First-principles data

| Formula | Method | Remark | Result |
|---|---|---|---|
| O-terminated diamond(001) contacted by Ir | r2SCAN with HSE06 band edges | this method failed its lab check | n-type Schottky barrier 2.79 eV; p-type Schottky barrier 2.51 eV |
| Fm-3m CoSi2(110) on P42/mnm MgF2(110) | r2SCAN+rVV10 with HSE06 band edges | this method failed a lab check: a barrier's change between two metals on one substrate | n-type Schottky barrier 3.09 eV; p-type Schottky barrier 6.54 eV |
| a-Ta0.9Si0.1O2.45/GaN | r2SCAN with hybrid band edges | a learned potential made the glass; this method failed a lab check: barrier for electrons | conduction-edge offset (Ta0.9Si0.1O2.45 relative to GaN) 1.327 eV |
| Pd5In3 on InAlAs2(001) | r2SCAN with HSE06 band edges | this method failed its lab check | n-type Schottky barrier 0.69 eV; p-type Schottky barrier 0.67 eV |
| Si(111) contacted by Y3Si5, with segregated H | r2SCAN with HSE06 band edges | this method failed its lab check | n-type Schottky barrier 0.26 eV; p-type Schottky barrier 0.86 eV |
| CoSi2 on Si(110), with segregated Zr | r2SCAN with HSE06 band edges | this method failed its lab check | n-type Schottky barrier 0.46 eV; p-type Schottky barrier 0.66 eV |
| ZnTe(110) contacted by TiN | r2SCAN with HSE06 band edges | this method failed a lab check: a barrier's change between two contacts on one III–V crystal; this method failed a lab check: a barrier's change between two nitrides or other such compounds on Si or Ge | n-type Schottky barrier 1.47 eV; p-type Schottky barrier 0.48 eV |
| Si(110) contacted by Sc5Si3 | r2SCAN with HSE06 band edges | this method failed its lab check | n-type Schottky barrier 0.21 eV; p-type Schottky barrier 0.91 eV |